Calculated properties

| compound | space group | system | theory | remark | result |
|---|---|---|---|---|---|
| Ag3SbS2Te2 | C2 | - | r2SCAN | - | density 5.635 g/cm³; mean distance to the nearest neighbour 2.552 Å; lattice constant a 13.39 Å; lattice constant b 6.068 Å; lattice constant c 6.152 Å; β of the conventional cell 115.7 ° |
| ScKTeSe | P1 | - | HSE06 | - | longitudinal speed of sound in a polycrystal 4.029 km/s; transverse speed of sound in a polycrystal 2.356 km/s; elastic Debye temperature 252.0 K |
| Cu2ZnSnS4 | I-42m | +2.25% uniaxial strain along [100], other dimensions held | N12 | - | energy relative to the unstrained cell 2.479 meV/atom; uniaxial stress, positive in tension 2.232 GPa |
| KRbCs2F4 | P2/m | - | HSE06+BSE | - | binding energy of the lowest direct exciton 1.277 eV; energy of the lowest bright exciton 6.250 eV; refractive index at 589 nm with excitons 1.585 |
| La2AsTe | P4/mmm | - | PET-OMat-S (machine-learned potential) | - | elastic constant C44 17.14 GPa; Poisson's ratio (Hill average) 0.285; longitudinal speed of sound in a polycrystal 4.025 km/s; transverse speed of sound in a polycrystal 2.208 km/s; elastic Debye temperature 231.3 K |
| MnP | Cmcm | - | PBEsol+DMFT | - | largest lasting moment of a d shell in the paramagnet 0.480 μB; largest instantaneous moment of a d shell 1.949 μB; mass enhancement of the quasiparticles 1.593 |
| Sn2MoSe6 | C2/m | - | r2SCAN+rVV10 | - | calculated band gap 0.00 eV |
| TaTi2Ge | Fm-3m | - | rev-vdW-DF2 | - | density of states within about 0.2 eV of the Fermi level 0.721 states/eV per atom; mean Fermi velocity 3.456 10⁵ m/s |
| half-Heusler IrZrAs | - | - | BEEF-vdW | - | calculated band gap 0.27 eV |
| Ca3N2 | P-3m1 | +1.2% biaxial strain in the (10-10) plane | r2SCAN | - | energy relative to the unstrained cell 0.841 meV/atom; mean in-plane stress, positive in tension 0.653 GPa |
| chalcopyrite SnZnP2 | I-42d | -0.8% uniaxial strain along [001] | PBEsol | - | energy relative to the unstrained cell 0.329 meV/atom; uniaxial stress, positive in tension -0.585 GPa |
| NiRh2MgC | P4/mmm | -0.8% biaxial strain in the (110) plane | PBEsol | - | density of states within about 0.2 eV of the Fermi level 0.271 states/eV per atom; energy relative to the unstrained cell 1.788 meV/atom; mean in-plane stress, positive in tension -2.990 GPa |
| In2Al2NAs3 | P-4m2 | - | r2SCAN | without LO-TO splitting | top optical phonon 431 cm-1 |
| Al3GaP2Sb2 | R3m | - | PBEsol | - | bulk modulus 64 GPa |
| Hf2Pt2Se7Te | P3m1 | - | HSE06 | - | calculated smallest direct gap 1.250 eV |
| Bi2Zn2KRb | P-3m1 | on the lattice of RbKZn2Sb2 | LDA | - | density of states within about 0.2 eV of the Fermi level 0.043 states/eV per atom |